Calculated properties

Q: What does GGA-PBEsol give for polar orthorhombic (Pca21) Hf0.5Zr0.5O2 with Zn on 3.12% of the cation sites and compensating vacancies on 1.56% of the O sites (ε_xx = ε_yy = -2% referred to the polar phase's (111) plane, this phase's own lowest-energy orientation, one SQS realization, Zr16Hf15ZnO63) (remark: not checked against measurements)?
A: The ΔE relative to the polar Pca2_1 film is 0.0 meV per formula unit.